First-principles data

Crystal	Space group	Functional	Remark	ΔE$_{mix}$ vs. Pnma PdSi and Pnma PdGe [meV atom⁻¹]
monoclinic ordered PdSi$_{0.25}$Ge$_{0.75}$	Pm	r2SCAN	doubtful: it includes the strain energy of another functional's geometry	4.070
Pd2SiGe	Pmc21	PBE	doubtful: it includes the strain energy of another functional's geometry	16.38